formula, space group, case, method, remark, result
silicon (space group Fd-3m) with a substitutional vanadium concentration of 1.5×10²¹ atoms/cm³ (3.12 at.%), -, "neutral dopants on a regular lattice, r2SCAN cell of the dopant-free crystal, SOC off", TASK on r²SCAN geometries, not checked against measurements; its carriers are neither clearly free nor bound, "change in energy on doping of the lowest component of the split majority-spin conduction band edge -1.533 eV; spectral weight of the lowest level arising from conduction-band-edge splitting in the majority-spin channel 7 %; change in energy on doping of the second-lowest component of the split majority-spin conduction band edge 0.103 eV; spectral weight of the second-lowest component of the split conduction band edge, spin majority 51 %; energy shift with doping of the third-lowest level split from the conduction band edge (majority spin) 0.518 eV; majority-spin weight of the third-lowest level split from the CBM 32 %"
"reaction of surface-bound NH3 with one bromine adatom to yield NH2 and HBr, both adsorbed, on the Si-terminated (210) face of HfSi (b axis shortest, a axis longest)", -, -, harmonic transition-state theory on RPBE//rev-vdW-DF2, "a lower path, on which other bonds change too, may exist", "log10 of the site-normalized forward rate constant in s⁻¹ at unit coverages, 200 °C -11.1; log10 of the site-normalized forward rate constant in s⁻¹ at unit coverages, 300 °C -6.9; log10 of the site-normalized forward rate constant in s⁻¹ at unit coverages, 400 °C -4.1; log10 of the backward rate constant in site⁻¹ s⁻¹ at 300 °C and unit coverages 9.3"
clean (001) surface of monoclinic ZrO2, -, "ordered monolayer of the carboxylic acid C11H5F17O2 (R-COOH → RCOO* + H*, R = 1H,1H,2H,2H-perfluorodecyl, H* on a surface anion), 1-molecule cell, 3.73 molecules/nm²", rev-vdW-DF2, this kind of calculation missed its lab check; such tilts were far too large; includes a rearrangement of the surface, tilt angle of the tails relative to the surface normal 19 °
cation–anion co-doped tetragonal Hf0.5Zr0.5O2 (P42/nmc) with Sc on 6.25% of cation sites and Cl on 3.12% of anion sites, -, "cell and ions relaxed to zero stress, single Hf15Zr15Sc2O62Cl2 SQS cell", PBEsol, "the same calculation in r2SCAN+rVV10 missed its lab check; the tetragonal cell is distorted, and is tetragonal only on average", mean static relative permittivity at constant strain 31.9; lowest eigenvalue of the clamped static dielectric tensor 22.2; intermediate principal value of the clamped static dielectric tensor 35.4; largest principal static dielectric constant at fixed strain 38.1
Cu, Fm-3m, "Ir-C pair (Ir on Cu's site and interstitial C), 108-site supercell, 4.08 Å apart, sharing 1 host neighbour, C beside 6 Cu", PBEsol on rescaled r²SCAN geometries, not checked against measurements; may not be converged with the k-mesh, E_b (positive if bound) 0.003 eV
sulfur adatom on tungsten (100), -, -, RPBE, not checked against measurements, "E_ads (vs. isolated atom, negative = bound) -5.970 eV"
Br adatom on Si-terminated tetragonal MoSi2(112) at an initial O coverage of 12.1 nm⁻², -, 1.24 nm² of surface per periodic cell, rev-vdW-DF2, "the surface itself rearranges; the layer rearranges into a higher form than its reference, and a lower one may exist; the layer has a lower arrangement that the search missed; may include a further rebuilding of the surface", ΔΦ_ads -0.20 eV; highest harmonic vibrational frequency of the adsorbate 227 cm⁻¹
monoclinic Ga2O3, -, "In_Ga–Va_Ga center, charge -2, spin 1/2, on the Ga site with 4 O at a mean 1.84 Å and the Ga site with 6 O at a mean 2.00 Å, about Cs symmetry, nucleus: In with 6 O at 2.08 to 2.23 Å, part of the defect, 6.8 Å from the atom with the most spin", PBEsol on HSE06 geometries, the isotropic part lacks core polarization, A_iso(¹¹⁵In) -1.42 MHz; anisotropic ¹¹⁵In hyperfine interaction constant b (A∥ = a + 2b) 0.11 MHz